First-principles data

## α-AlF3(01-12) at its fivefold site, reaction Al(PMe3)* + 3 F* → Al vacancy + AlF3(PMe3)(g) at a top Al atom (originally bonded to 5 F), 1.92 nm² cell
ωB97M-V//r2SCAN+rVV10 results
remark: not checked against measurements
etch product desorption energy: 6.00 eV

## hydroxylated (0001) surface of α-Al₂O₃ with a bridging OH density of 15.3 nm⁻², reaction O-H* + O-AlMe(OiPr)* → (O)2Al(OiPr)* + CH4 (later ligand exchange; following O-H* + AlMe2(OiPr) → O-AlMe(OiPr)* + CH4; the grafted Al is bonded to one O and one OH of the surface), in-plane supercell area 1.37 nm²
rev-vdW-DF2//r2SCAN+rVV10 results
remark: r2SCAN+rVV10 missed its lab check on barriers
reaction barrier: 0.99 eV
activation energy of the reverse reaction starting from the adsorbed products: 1.72 eV